DFT results

crystal; symmetry; case; functional; remark; result
diamond (C); -; sulfur–phosphorus complex (SC–PC); HSE06; shallow levels aren't counted; lowest charge at which the defect is stable -2 e
MgZnTeSe; R3m, No. 160; magnesium-on-zinc antisite defect (MgZn), optimal growth conditions for forming the defect; r²SCAN+rVV10 with HSE06 band edges; -; E_f(q = 0, EF = E_VBM) 0.06 eV
BaB2Se4; Cc; interstitial H, in the growth that favours it most; r²SCAN+rVV10 with HSE06 band edges; further charges may be stable; energy of defect formation with the Fermi level at the gap centre 1.01 eV
Al2GeSe; I-42d, No. 122; substitutional vanadium on the aluminum site, optimal growth conditions for forming the defect; r²SCAN with HSE06 band edges; -; "E_f(q = +2, EF = E_VBM) 2.54 eV; E_f(q = +1, EF = E_VBM) 2.20 eV; E_f(q = 0, EF = E_VBM) 2.39 eV; E_f(q = -1, EF = E_VBM) 3.94 eV; E_f(q = -2, EF = E_VBM) 6.24 eV"
(310)-oriented ZnCN2 surface; I-42d, No. 122; Zn termination above N; r²SCAN; -; surface energy 0.61 J m-2
(210)-oriented Zn2Ti3O8 surface; P4332, No. 212; O (out of TiO) termination above O, Zn, TiO3, Ti (out of TiO) and 3 O, from the bulk band edges; HSE06; -; electron affinity 4.30 eV
RbZn(HSeO3)2Cl; P2/c, No. 13; chlorine vacancy (VCl); DD-RSH-CAM; -; "(0/1+) CTL above the VBM 5.87 eV; (0/1+) CTL below the CBM 2.18 eV; (1-/0) CTL above the VBM 6.00 eV; (1-/0) CTL below the CBM 2.04 eV"
mazorite (Ba3(PO4)2); -; substitutional potassium on the barium site (KBa), 6c site (0, 0, 0.21), most favorable growth conditions for this defect; r²SCAN with HSE06 band edges; further charges may be stable; "E_f(q = 0, EF = E_VBM) 0.78 eV; E_f(q = -1, EF = E_VBM) 2.08 eV"
(110)-oriented MgTi3N4 surface; Cmmm, No. 65; half a layer of MgTi termination above 2 N; r²SCAN; -; direction-averaged surface stress (tensile positive) -0.2 N/m
(100)-oriented Ca2Ni3O8 surface; C2/m, No. 12; Ca termination above 4 O, from the bulk band edges; HSE06; -; electron affinity 1.42 eV
perovskite CaHfS3; -; neutral calcium vacancy (VCa), Ca-rich chemical potentials; r²SCAN; -; "formation energy of the unrelaxed defect 7.76 eV; net magnetic moment change Δμ 0.0 μB"
BaTa2V2O11; R-3m, No. 166; barium vacancy (Vac_Ba), optimal growth conditions for forming the defect; r²SCAN with HSE06 band edges; By its imaginary polar vibration the perfect crystal would distort at 0 K, and these numbers are for the undistorted form; "E_f(q = +1, EF = E_VBM) 2.35 eV; E_f(q = -2, EF = E_VBM) 5.68 eV"
Al2SnTe; I-42d; (101) surface, ending in half a plane of Al over Te, from the bulk band edges; r²SCAN+rVV10; -; electron affinity 3.76 eV
K2SrP4O12; I-4; Ba on K's site, in the growth that favours it most; r²SCAN with HSE06 band edges; -; energy of defect formation with the Fermi level at the gap centre 0.31 eV
(10-1)-oriented Ca2ScMoO6 surface; P21/c, No. 14; O termination above O and O, from the bulk band edges; HSE06; -; ionization potential 4.42 eV
spurrite Ca5Si2O8(CO3); -; calcium self-interstitial (Ca_i); r²SCAN with HSE06 band edges; further charges may be stable; "number of unpaired electrons in the +2 charge state 0.00; number of unpaired electrons in the +1 charge state 1; number of unpaired electrons in the 0 charge state 0.00"